DFT results

crystal & symmetry & theory & result \\
\hline
C4H8Cl3GaO & P21/m & r²SCAN+rVV10 & calculated electronic band gap 5.57 eV \\
Co$_2$PdPtSi$_2$ & P4mm, #99 & DFT-r2SCAN & spectral reflectance R(λ) at 450 nm 50 %; spectral reflectance R(λ) at 550 nm 49 %; spectral reflectance R(λ) at 633 nm 47 %; spectral reflectance R(λ) at 650 nm 47 % \\
YPtAu & Cmcm, #63 & DFT-r2SCAN & unscreened Drude plasma frequency ħω_p 4.57 eV; lowest principal unscreened plasma frequency 4.36 eV; energy of the lowest plasmon mode 11.14 eV; solar absorptance at zero transmittance 47 %; luminous transmittance T$_{lum}$ for a 10 nm thin film 28 %; spectral extent of optical hyperbolicity 0.00 eV \\
Cu$_2$HgSnSe$_3$S & Cm, #8 & DFT-r2SCAN & Cu 3d partial density of states at the Fermi level per eV per Cu atom 0.011; Hg 5d partial density of states at the Fermi level per eV per Hg atom 0.001; Sn 5s partial density of states at the Fermi level per eV per Sn atom 0.00; Sn 5p partial density of states at the Fermi level per eV per Sn atom 0.00; Se 4p partial density of states at the Fermi level per eV per Se atom 0.007; S 3p partial density of states at the Fermi level per eV per S atom 0.006 \\
Y$_6$PtSn$_2$ & P$\bar{6}$2m, #189 & DFT-r2SCAN & average volume per atom 27.9 Å3/atom \\
Ba$_2$La$_2$Si$_4$O$_{13}$ & P$\bar{1}$, #2 & DFT-r2SCAN & electron DOS effective mass 24 m_e; effective density of states in the conduction band at 300 K 2.9e+21 cm^-3; energy offset of the second conduction band from the first 0.03 eV; hole effective mass 20 m_e; DOS effective mass m*$_{DOS}$ (holes) 12 m_e; effective density of states for holes at T = 300 K 1.1e+21 cm^-3 \\
Y2TiPd9 & P4/mmm & DFT-r2SCAN & wavelength at the reflectance minimum 520 nm; R at the reflectance dip 50 % \\
Sr$_2$ZnAl & R3m, #160 & r²SCAN+rVV10 & heat of formation -0.20 eV atom⁻¹ \\
SmZn2 & Imma & DFT-r2SCAN & intraband plasma frequency 3.90 eV; RMS Fermi velocity 3.92 ×10⁵ m/s; ρλ 14.2 ×10⁻¹⁶ Ω m²; lowest Drude plasma frequency 3.38 eV; maximum plasma energy ħω_p 4.27 eV; product of resistivity and electron mean free path along the most favourable axis 13.2 ×10⁻¹⁶ Ω m² \\
Sc$_2$SnPo$_4$ & C2/m, #12 & r²SCAN+rVV10 & principal EFG component V$_{zz}$ at the Sc site -0.30 ×10²¹ V/m²; η$_Q$(Sc) 0.51; magnitude of e²qQ/h at the Sc site 1.61 MHz; frequency of the uppermost Sc NQR line 0.335 MHz; principal EFG component V$_{zz}$ at the Sn site 1.17 ×10²¹ V/m²; η$_Q$(Sn) 0.32 \\
NaIr$_4$S$_8$ & Cm, #8 & DFT-r2SCAN & D(E$_F$) with spin-orbit interaction 0.33 per eV per atom; E$_{coh}$ with spin-orbit coupling 4.49 eV atom⁻¹ \\
B2 cesium auride & - & DFT-r2SCAN & n(Cs 5p) per atom summed over filled states 6.0; normalized first moment of the occupied Cs 5p projected density of states about the VBM -8.68 eV; n(Au 5d) per atom summed over filled states 9.9; normalized first moment of the occupied Au 5d projected density of states about the VBM -2.25 eV \\
VSb$_3$(PO$_4$)$_6$ & R3, #146 & r²SCAN+U & bulk elastic modulus 71 GPa \\
Be4Te3Se & P-4m2 & DFT-r2SCAN & energy spacing of the two uppermost valence bands 0.00 eV \\
Y$_5$Sc$_2$ & C2/c, #15 & DFT-r2SCAN & intraband plasma frequency 2.36 eV; RMS Fermi velocity 2.71 ×10⁵ m/s; ρλ 25.6 ×10⁻¹⁶ Ω m²; lowest Drude plasma frequency 2.09 eV; maximum plasma energy ħω_p 2.72 eV; product of resistivity and electron mean free path along the most favourable axis 20.2 ×10⁻¹⁶ Ω m² \\
CeAm$_2$N$_3$ & Immm, #71 & DFT-r2SCAN & CIE 1976 lightness 58; a* (CIELAB colour) 0.00; b* coordinate in CIELAB colour space -9; C* 9 \\